CaPbSeS in P4mm was studied in optB88-vdW, where its energy of formation equals -1.47 eV per atom.
Mg2SnO3 in P2/m was studied in MACE-MPA-0 (machine-learned potential), where its energy of formation equals -1.99 eV per atom.
GaAl2S3 in C2/m was studied in LDA (remark: doubtful: it includes the strain energy of another functional's geometry), where its energy of formation equals -0.86 eV per atom.
CuAsTe in Pbcn was studied in r2SCAN, where its energy of formation equals -0.06 eV per atom.
V4C3O in R-3m was studied in RPA@r2SCAN, where its energy of formation equals -0.86 eV per atom.
Within PBEsol, Si5Se6 in C2/m is found to have an energy of formation of -0.11 eV per atom.
Rh2Al3 in Fddd was studied in PBEsol, where its energy of formation equals -0.84 eV per atom.
Nb2Au4Cd3 in P-3m1 was studied in LAK (remark: doubtful: it includes the strain energy of another functional's geometry), where its energy of formation equals 0.08 eV per atom.
ordered MgW0.5Mo0.5N2 in P-6m2 was studied in AM05, where its energy of formation equals -1.18 eV per atom.
Within r2SCAN, In4AlN2Sb3 in Imm2 (remark: doubtful) is found to have an energy of formation of 0.02 eV per atom.
ordered Zr2Co2Al0.5Ga0.5 in C2/m was studied in vdW-DF-cx (remark: doubtful: it includes the strain energy of another functional's geometry), where its energy of formation equals -0.50 eV per atom.
Within r2SCAN-L, YbPd3B2 in P6/mmm is found to have an energy of formation of -0.42 eV per atom.
Within HSE06, Lu2Pt5Si2 in P4/mmm is found to have an energy of formation of -1.25 eV per atom.
V2CrTi in P4/mmm was studied in HSE06, where its energy of formation equals 0.40 eV per atom.
Within MACE-MPA-0 (machine-learned potential), Au2MnSiSe4 in I-42m is found to have an energy of formation of -0.21 eV per atom.
ordered Ge0.5Sn0.5Se0.5Te0.5 in P63mc was studied in vdW-DF (remark: doubtful: it includes the strain energy of another functional's geometry), where its energy of formation equals -0.14 eV per atom.
Fe4CoTl5 in P4/mmm was studied in SevenNet-l3i5 (machine-learned potential), where its energy of formation equals 0.66 eV per atom.
Within PBEsol, CSn4 in I41/amd is found to have an energy of formation of 0.63 eV per atom.
Within PET-OMat-S (machine-learned potential), Pd5Ag2Sb in I4/mmm is found to have an energy of formation of -0.25 eV per atom.
Within PET-OMat-S (machine-learned potential), UPb2 in Cmmm is found to have an energy of formation of 0.19 eV per atom.
Within RPA@r2SCAN, Rh4CuAl3 in R-3m is found to have an energy of formation of -0.86 eV per atom.
Within PBEsol, Bi5SnS5 in C2/m is found to have an energy of formation of -0.16 eV per atom.
Within PET-MAD-S 1.6 (machine-learned potential), Al2B2P3As in P3m1 is found to have an energy of formation of -0.24 eV per atom.
Within PBEsol, TiNbCo5Ni in Pmm2 is found to have an energy of formation of -0.28 eV per atom.